DFT results

Crystal  Symmetry  observed  Theory  Remark  E_form [eV atom⁻¹]
monoclinic Y4SnBiS2  P2/m  -  vdW-DF3-opt2  -  -1.49
Na2O  Pnma  Na2O (α, cubic): formation enthalpy = -418 kJ/mol, or -1.44 eV/atom (298 K)  MACE-MPA-0 (machine-learned potential)  -  -1.24
hexagonal Ta2Nb2VN5  P-6m2  -  DFT (PBEsol)  -  -1.34
tetragonal Y2CoGa8  P4/mmm  -  r2SCAN meta-GGA  -  -0.50
V2GaO6  C2/m  -  optPBE-vdW  doubtful: it includes the strain energy of another functional's geometry  -2.31
hexagonal Zr2SiC  P6_3/mmc  -  PET-MAD-S 1.6 (machine-learned potential)  -  -0.86
orthorhombic Ca3VN3  Cmcm  -  r2SCAN meta-GGA  -  -1.29
CrMn2Pd  Fm-3m  -  r2SCAN meta-GGA  doubtful  0.07
tetragonal Ca2IrZnC  P4/mmm  -  DFT-LDA  doubtful: it includes the strain energy of another functional's geometry  -0.22
monoclinic Zr2YSe4  P2/m  -  MACE-MPA-0 (machine-learned potential)  -  -1.47
orthorhombic Cs2RbHg12As9  Cmmm  -  r2SCAN meta-GGA  doubtful: it includes the strain energy of another functional's geometry  -0.01
orthorhombic Ag2HgGeS2Te2  Aem2  -  DFT (PBEsol)  -  -0.12
trigonal Ca3SeTe2  P-3m1  -  RPA@r2SCAN  -  -2.01
cubic HfFe4Co  F-43m  -  DFT (PBEsol)  -  -0.13
orthorhombic Ir6CdAl5  Cmmm  -  MS-B86bl  doubtful: it includes the strain energy of another functional's geometry  -0.75
trigonal BaVAsO6  P-31c  -  MS0  -  -2.34